DFT results

1. reaction Ru(Cp)* + O* → Ru* + cyclo[CH(O)CHCHCHCH]* on Ru(0001): r2SCAN+rVV10//rev-vdW-DF2 (remark: the same calculation in rev-vdW-DF2 missed its lab check; the saddle is only one stage's, and another may be higher; DFT didn't follow the whole path) reaction barrier referenced to the separately adsorbed reactants 2.55 eV
2. conversion of surface-bound cyclo[C(CHC)CHCHCHCH] to cyclo[C(CC)CHCHCHCH] by O adatoms, with OH* as co-product, on Mo(110): rev-vdW-DF2 (remark: this method missed its lab check) reaction barrier referenced to the separately adsorbed reactants 1.87 eV